* gaseous MnI2, name: manganese diiodide: ωB97M-V//ωB97X-D3(BJ) (remark: spin-contaminated) proportion of I 5p character in the vertically ionised molecular orbital 96 %, √⟨r²⟩ of the orbital emptied upon vertical ionization 2.3 angstrom
* gaseous NiI(NH2), name: amidoiodonickel: ωB97M-V//ωB97X-D3(BJ) proportion of I 5p character in the vertically ionised molecular orbital 93 %, proportion of Ni 3d character in the vertically ionised molecular orbital 6 %, √⟨r²⟩ of the orbital emptied upon vertical ionization 1.6 angstrom
* gaseous C2F3I, name: trifluoroiodoethylene: ωB97M-V//ωB97X-D3(BJ) proportion of I 5p character in the vertically ionised molecular orbital 44 %, proportion of C 2p character in the vertically ionised molecular orbital 35 %, proportion of F 2p character in the vertically ionised molecular orbital 16 %, hole-orbital weight outside the occupied free-atom shells (vertical ionization) 5 %, √⟨r²⟩ of the orbital emptied upon vertical ionization 1.9 angstrom
* gaseous CdI2, name: cadmium diiodide: ωB97M-V//ωB97X-D3(BJ) proportion of I 5p character in the vertically ionised molecular orbital 98 %, √⟨r²⟩ of the orbital emptied upon vertical ionization 1.9 angstrom